Simulation summary

HfTiNb2Si4 (Pmmm) by DFT (r2SCAN) → density of electronic states g(E) within roughly 0.2 eV on either side of the Fermi level 0.495 states/eV per atom
bismuth-IV, +3% uniaxial strain along [001] by hybrid DFT (HSE06) (remark: doubtful) → density of electronic states g(E) within roughly 0.2 eV on either side of the Fermi level 0.493 states/eV per atom, E_strain 4.994 meV atom⁻¹
SrPdF5 (Immm) by DFT (r2SCAN) → density of electronic states g(E) within roughly 0.2 eV on either side of the Fermi level 0.082 states/eV per atom
Zr2Sc2Se3S3 (Pm) by BEEF-vdW (remark: doubtful) → density of electronic states g(E) within roughly 0.2 eV on either side of the Fermi level 0.286 states/eV per atom
WNiAs2 (P63/mmc), on the lattice of NiWP2 by hybrid DFT (HSE06) → density of electronic states g(E) within roughly 0.2 eV on either side of the Fermi level 0.177 states/eV per atom, isotropic shear modulus μ (Hill approximation) 132.3 GPa, Young's modulus E in the Hill approximation 348.6 GPa, c11 423.9 GPa, c12 235.1 GPa, c13 273.8 GPa
Al3Zr2Hf2 (P6/mmm) by DFT (r2SCAN) → density of electronic states g(E) within roughly 0.2 eV on either side of the Fermi level 0.466 states/eV per atom
Co2Fe2Mn3 (R3m), +1% biaxial strain in the (0001) plane by hybrid DFT (HSE06) → density of electronic states g(E) within roughly 0.2 eV on either side of the Fermi level 0.859 states/eV per atom, E_strain 4.533 meV atom⁻¹, mean biaxial stress (tension positive) 7.184 GPa
NbAlF3 (Pm-3m), on the lattice of NbGaF3 by vdW-DF3-opt1 → density of electronic states g(E) within roughly 0.2 eV on either side of the Fermi level 1.207 states/eV per atom
Ru2Ir3Cr (Amm2), -1.5% uniaxial strain along [010], other dimensions held by vdW-DF-cx → density of electronic states g(E) within roughly 0.2 eV on either side of the Fermi level 0.753 states/eV per atom
Mg3Ag5 (C2/m), on the lattice of Ag5Ga3 by DFT (PBEsol) → density of electronic states g(E) within roughly 0.2 eV on either side of the Fermi level 0.280 states/eV per atom
V3Ga3Al2 (Pmmm) by DFT (r2SCAN) → density of electronic states g(E) within roughly 0.2 eV on either side of the Fermi level 0.673 states/eV per atom, isotropic shear modulus μ (Hill approximation) 72.34 GPa, Young's modulus E in the Hill approximation 185.7 GPa, polycrystalline Poisson's ratio ν (Hill average) 0.283, polycrystalline longitudinal sound velocity 6.261 km/s, isotropic aggregate VS 3.441 km/s
Au5Sn (R32) by hybrid DFT (HSE06) → density of electronic states g(E) within roughly 0.2 eV on either side of the Fermi level 0.221 states/eV per atom
TaPtS2Se2 (C2/m), on the lattice of HfTaS2Se2 by rev-vdW-DF2 → density of electronic states g(E) within roughly 0.2 eV on either side of the Fermi level 0.624 states/eV per atom
AlTa2HfC3 (R3m) by BEEF-vdW → density of electronic states g(E) within roughly 0.2 eV on either side of the Fermi level 0.532 states/eV per atom
WYF6 (Fm-3m), +0.5% biaxial strain in the (001) plane by SCAN+rVV10 → density of electronic states g(E) within roughly 0.2 eV on either side of the Fermi level 1.718 states/eV per atom
In3PSb2 (Cm), on the lattice of In3AsSb2 by mBEEF → density of electronic states g(E) within roughly 0.2 eV on either side of the Fermi level 0.409 states/eV per atom
Ir3PtZr2Si4 (P-4m2), on the lattice of Zr2PtNi3Si4 by DFT (r2SCAN) → density of electronic states g(E) within roughly 0.2 eV on either side of the Fermi level 0.331 states/eV per atom, isotropic shear modulus μ (Hill approximation) 84.58 GPa, Young's modulus E in the Hill approximation 234.9 GPa, c11 429.9 GPa, c12 281.1 GPa, c13 318.2 GPa
ZrSi2 (P6222) by rev-vdW-DF2 → density of electronic states g(E) within roughly 0.2 eV on either side of the Fermi level 0.444 states/eV per atom
VTiNbS6 (Cm), -2.25% uniaxial strain along [010] by TM → density of electronic states g(E) within roughly 0.2 eV on either side of the Fermi level 0.402 states/eV per atom, spin polarization P close to the Fermi level 19.50 %, maximum atom-resolved spin moment 1.021 Bohr magnetons
HfTiNbSn (P4mm), -1.6% biaxial strain in the (001) plane by PBEsol+SOC → density of electronic states g(E) within roughly 0.2 eV on either side of the Fermi level 0.707 states/eV per atom, average band velocity magnitude at EF 3.863 10⁵ m/s, E_strain 6.441 meV atom⁻¹, mean biaxial stress (tension positive) -3.287 GPa
LaNiBi (P63/mmc) by DFT (r2SCAN) → density of electronic states g(E) within roughly 0.2 eV on either side of the Fermi level 0.406 states/eV per atom
Sn2In3Pd4Sb (P3m1) by DFT (PBEsol) → density of electronic states g(E) within roughly 0.2 eV on either side of the Fermi level 0.340 states/eV per atom
Ni2Se3 (R-3) by DFT (PBEsol) → density of electronic states g(E) within roughly 0.2 eV on either side of the Fermi level 0.559 states/eV per atom
AlInB2P4 (P3m1), -1.5% biaxial strain in the (0001) plane by DFT (PBEsol) → density of electronic states g(E) within roughly 0.2 eV on either side of the Fermi level 0.187 states/eV per atom, E_strain 4.718 meV atom⁻¹, mean biaxial stress (tension positive) -3.030 GPa